hybrid DFT (HSE06) run on Pb4SeTe3 [Cmmm] finished: calculated energy band gap = 0.91 eV